DFT results

At the transition-state theory on ωB97M-V//r2SCAN+rVV10 level, the reaction O-H* + GaCl3 → O-GaCl2* + HCl on a-HfO2 with an OH site density of 6.7 sites/nm² (1.19 nm² supercell, gas pressure 10 Pa) (remark: r2SCAN+rVV10 missed its lab check on sticking probabilities; a lower path may exist; an upper limit; includes a surface proton's move; one patch of a glass that a learned potential made; the products lie above the transition state; the saddle covers only an earlier part of the step; with estimated vibrations) shows a Arrhenius activation energy of the reaction from the adsorbed state (250 °C) of 1.18 eV and a log10 of the rate constant of the reaction from the adsorbed state in s⁻¹ (250 °C) of 0.9.

According to transition-state theory on rev-vdW-DF2//r2SCAN+rVV10, the reaction Mo(CO)6 → Mo(CO)5* + CO* at a full inhibitor layer of thiophene (bound by thiophene → C4H3S* + ½ H2; 3.9 per nm²), less one molecule per cell, on bare TiN(100) surface (1.78 nm² supercell, gas pressure 10 Pa) (remark: not checked against measurements; other bonds change too; the inhibitors move aside, over an unknown barrier; the product can fall back, so it assumes a further step that takes 1 s; with estimated vibrations) has a log10 of the net rate per site in s⁻¹, ignoring competing reactions (150 °C) of -8.5, a log10 of the net rate per site in s⁻¹, ignoring competing reactions (250 °C) of -9.9 and a log10 of the net rate per site in s⁻¹, ignoring competing reactions (350 °C) of -10.8.